Calculated properties

When LiMnF3 (P6322) is calculated with MACE-MPA-0 (machine-learned potential) (remark: not the ground state), the energy relative to the Pccn structure is 2.05 meV/atom.

When high quartz (silicon dioxide) is calculated with non-SCC DFTB (tight binding), the energy relative to the Pccn structure is -9.88 meV/atom.

When beta-quartz GeO2 (P6222) is calculated with r2SCAN meta-GGA, the energy relative to the Pccn structure is 9.22 meV/atom.